We ran DFT-PBEsol on ordered Hf₀.₅Ti₀.₅Sn₂Al₃ (space group I-42m) (remark: without LO-TO splitting) and found that its highest Γ-point phonon frequency is 302 cm⁻¹. We ran HSE06+D3(BJ) on C7H12Cl6N6O6 (space group C2) (at 3 GPa) (remark: without LO-TO splitting) and found that its highest Γ-point phonon frequency is 3813 cm⁻¹. When Au₃Ge (space group Pm-3m) is calculated with PET-OMat-S (machine-learned potential) (remark: without LO-TO splitting), the highest Γ-point phonon frequency is 127 cm⁻¹. We ran PET-MAD-S 1.6+D3(BJ) (machine-learned potential) on In₂S₂Se (space group R-3m) (remark: without LO-TO splitting) and found that its highest Γ-point phonon frequency is 289 cm⁻¹. We ran DFT-PBEsol on Co₂HfP₂ (space group I4/mmm) (remark: without LO-TO splitting) and found that its highest Γ-point phonon frequency is 516 cm⁻¹. We ran DFT-PBEsol on CeIr3B (space group Pm-3m) (remark: without LO-TO splitting) and found that its highest Γ-point phonon frequency is 562 cm⁻¹. We ran DFT-PBEsol on Hf4NbMoN6 (space group Amm2) (remark: without LO-TO splitting) and found that its highest Γ-point phonon frequency is 663 cm⁻¹. When GeInO₃ (space group P-31m) is calculated with DFT-PBEsol (remark: without LO-TO splitting), the highest Γ-point phonon frequency is 739 cm⁻¹. We ran MACE-MPA-0 (machine-learned potential) on NaPbSbZn (space group F-43m) (remark: without LO-TO splitting) and found that its highest Γ-point phonon frequency is 127 cm⁻¹. We ran SevenNet-l3i5 (machine-learned potential) on CaO₆PbSn₂ (space group Pmm2) (remark: without LO-TO splitting) and found that its highest Γ-point phonon frequency is 711 cm⁻¹. We ran AM05 on In2AlAs3 (space group Imm2) (remark: without LO-TO splitting) and found that its highest Γ-point phonon frequency is 343 cm⁻¹. When Ti6ScInN2 (space group P4/mmm) is calculated with PET-OMAD-S (machine-learned potential) (remark: without LO-TO splitting), the highest Γ-point phonon frequency is 596 cm⁻¹. We ran PET-OMat-S+D3(BJ) (machine-learned potential) on C₆H₆N₂O₂Te (space group P-1) (under an applied pressure of 0.5 GPa) (remark: without LO-TO splitting) and found that its highest Γ-point phonon frequency is 3307 cm⁻¹. When PdNi6Ag3Sn2 (space group P-3m1) is calculated with SevenNet-0 (machine-learned potential) (remark: without LO-TO splitting), the highest Γ-point phonon frequency is 199 cm⁻¹. When Co₂Rh₃Ru (space group P3m1) is calculated with PET-OMat-S (machine-learned potential) (remark: without LO-TO splitting), the highest Γ-point phonon frequency is 254 cm⁻¹. When Al₂Rh₃Ru₃ (space group Pmmm) is calculated with MACE-MPA-0 (machine-learned potential) (remark: without LO-TO splitting), the highest Γ-point phonon frequency is 225 cm⁻¹.